Calculated properties

Task: estimate the r2SCAN result for an In atom (bonded to 5 O; 3.00 Å from the defect) at interstitial H (charge -1; as a hydroxyl; nearest metals Zn at 2.4 Å, In at 2.8 Å, In at 2.9 Å, In at 3.0 Å and In at 3.1 Å) in In-Zn-O in the amorphous phase (In:Zn at. ratio 2:1) (remark: such values missed their lab check, which had only other elements; a learned potential made the glass; metals trap two of the electrons, and in HSE06 such forms are almost never as stable as charge +1).
Answer: ¹¹⁵In nuclear quadrupole coupling constant (C_Q) 381 MHz and quadrupole asymmetry parameter η 0.48

Q: What does r2SCAN give for an In atom (bonded to 5 O; 3.72 Å from the defect) at an O vacancy holding one H (charge +1; as H on metal; the missing O was bonded to 3 In; nearest metals In at 2.1 Å, In at 2.2 Å, In at 2.2 Å, In at 3.0 Å and In at 3.5 Å) in non-crystalline In–Ga–Zn oxide with [In]:[Ga]:[Zn] = 4:1:1 (remark: such values missed their lab check, which had only other elements; a learned potential made the glass)?
A: The ¹¹⁵In nuclear quadrupole coupling constant (C_Q) is 290 MHz and the quadrupole asymmetry parameter η is 0.36.

Task: estimate the HSE06 on r2SCAN geometries result for an In atom (bonded to 6 O; 3.17 Å from the defect) at interstitial H (charge -1; as a hydroxyl; nearest metals Ga at 2.5 Å, In at 2.7 Å, In at 2.9 Å, In at 2.9 Å and In at 2.9 Å) in amorphous In-Ga-Zn oxide (In:Ga:Zn = 10:1:1) (remark: such values missed their lab check, which had only other elements; a learned potential made the glass; metals trap two of the electrons, and in HSE06 such forms are almost never as stable as charge +1).
Answer: ¹¹⁵In nuclear quadrupole coupling constant (C_Q) -346 MHz

Task: estimate the r2SCAN result for an In atom (bonded to 5 O; 3.27 Å from the defect) at an O vacancy (charge +2; the missing O was bonded to 1 In, 2 Ga and 1 Zn; nearest metals In at 2.3 Å, Zn at 2.4 Å, Ga at 2.6 Å, Ga at 2.7 Å and Ga at 3.1 Å) in amorphous In-Ga-Zn oxide (In:Ga:Zn = 3:2:1) (remark: such values missed their lab check, which had only other elements; a learned potential made the glass).
Answer: ¹¹⁵In nuclear quadrupole coupling constant (C_Q) 288 MHz and quadrupole asymmetry parameter η 0.26

Task: estimate the HSE06 on r2SCAN geometries result for an In atom (bonded to 5 O; 3.68 Å from the defect) at an O vacancy holding one H (charge +1; as H on metal; the missing O was bonded to 3 Zn; nearest metals Zn at 1.7 Å, Zn at 1.8 Å, Zn at 2.7 Å, Zn at 2.9 Å and Zn at 3.2 Å) in In-Zn-O in the amorphous phase (In:Zn at. ratio 1:2) (remark: such values missed their lab check, which had only other elements; a learned potential made the glass).
Answer: ¹¹⁵In nuclear quadrupole coupling constant (C_Q) 304 MHz

Task: estimate the LAK on r2SCAN geometries result for an In atom (bonded to 6 O at 2.11 to 2.28 Å) in In-Ga-O in the amorphous phase (In:Ga at. ratio 3:1) (defect-free, quenched sample 5) (remark: such values missed their lab check, which had only other elements; a learned potential made the glass; the sign means little, as η is near 1).
Answer: ¹¹⁵In nuclear quadrupole coupling constant (C_Q) -178 MHz

Q: What does LAK on r2SCAN geometries give for an In atom (bonded to 5 O; to 4 O without the defect; 2.72 Å from the defect) at interstitial H (charge -1; as a hydroxyl; nearest metals Ga at 2.6 Å, In at 2.7 Å, In at 2.9 Å, In at 2.9 Å and Ga at 2.9 Å) in In-Ga-O in the amorphous phase (In:Ga at. ratio 1:1) (remark: such values missed their lab check, which had only other elements; a learned potential made the glass; metals trap two of the electrons, and in HSE06 such forms are almost never as stable as charge +1)?
A: The ¹¹⁵In nuclear quadrupole coupling constant (C_Q) is 311 MHz.

Task: estimate the LAK on r2SCAN geometries result for an In atom (bonded to 5 O at 2.12 to 2.25 Å) in In-Ga-O in the amorphous phase (In:Ga at. ratio 2:1) (defect-free, quenched sample 3) (remark: such values missed their lab check, which had only other elements; a learned potential made the glass; the sign means little, as η is near 1).
Answer: ¹¹⁵In nuclear quadrupole coupling constant (C_Q) -160 MHz

Task: estimate the LAK on r2SCAN geometries result for an In atom (bonded to 5 O; 3.00 Å from the defect) at an O vacancy holding one H (charge -1; as H on metal; the missing O was bonded to 1 In and 2 Ga; nearest metals Ga at 1.9 Å, Ga at 2.0 Å, In at 2.3 Å, In at 3.0 Å and Zn at 3.5 Å) in non-crystalline In–Ga–Zn oxide with [In]:[Ga]:[Zn] = 2:1:1 (remark: such values missed their lab check, which had only other elements; a learned potential made the glass; it may ionize in a larger cell; metals trap two of the electrons, and in HSE06 such forms are almost never as stable as charge +1).
Answer: ¹¹⁵In nuclear quadrupole coupling constant (C_Q) 158 MHz

Q: What does LAK on r2SCAN geometries give for an In atom (bonded to 6 O at 2.11 to 2.41 Å) in non-crystalline In–Ga–Zn oxide with [In]:[Ga]:[Zn] = 3:1:1 (defect-free, quenched sample 6) (remark: such values missed their lab check, which had only other elements; a learned potential made the glass)?
A: The ¹¹⁵In nuclear quadrupole coupling constant (C_Q) is -94 MHz.

Task: estimate the r2SCAN with semicore states result for an In atom (bonded to 6 O at 2.11 to 2.29 Å) in In-Zn-O in the amorphous phase (In:Zn at. ratio 5:1) (defect-free, quenched sample 6) (remark: such values missed their lab check, which had only other elements; a learned potential made the glass).
Answer: ¹¹⁵In nuclear quadrupole coupling constant (C_Q) -196 MHz

Q: What does LAK on r2SCAN geometries give for an In atom (bonded to 6 O at 2.02 to 2.55 Å) in amorphous In-Ga-Zn oxide (In:Ga:Zn = 5:1:3) (defect-free, quenched sample 5) (remark: such values missed their lab check, which had only other elements; a learned potential made the glass)?
A: The ¹¹⁵In nuclear quadrupole coupling constant (C_Q) is -198 MHz.